Calculations on RbCdYBr5Cl in P1 (+2% uniaxial strain along [001]) with r2SCAN yield a wavenumber of the lowest-lying optical phonon at the Brillouin zone centre (negative if imaginary) of 34.27 cm-1, an ε∞ (isotropic average) of 2.842 and a directionally averaged long-wavelength refractive index of 1.686.